HfO₂(1̄11) (monoclinic), bare then modified, O ⟶ 2 Br at 3.1 nm⁻², recoil ejection of HfBr from the surface, outward-normal kick to the whole HfBr group incl. shared ligands, 4 Hf-O, 1 Hf-Br and 1 Br-Hf bonds to the surface, Hf 2.50 Å below the highest atom, 1.31 nm² cell, 0 K by r²SCAN molecular dynamics (remark: not checked against measurements) -> estimated kinetic energy of outward center-of-mass motion of escaped HfBrO₂ for a recoil of 27.44 eV 2.63 eV